Simulation summary

r2SCAN run on amorphous phase of In-Ga-Zn-O with 10:1:1 cation stoichiometry, O atom (bonded to 4 In at 2.15 to 2.21 Å), defect-free, quenched sample 1 (remark: such values missed their lab check; a learned potential made the glass) finished: ¹⁷O C_Q = 2.04 MHz, η (EFG) = 0.18